DFT results

Task: estimate the transition-state theory on ωB97M-V//r2SCAN+rVV10 result for (dimethylamino)dimethyl(octyl)silane adsorbed on a-SiO2 with a surface OH coverage of 4.1 per nm² (2.90 nm² supercell, gas pressure 10 Pa) (remark: not checked against measurements; crowded by its periodic images; one patch of a glass that a learned potential made; the slab has a lower form).
Answer: base-10 logarithm of the equilibrium fractional coverage of the intact adsorbate at 250 °C, without reactions -3.7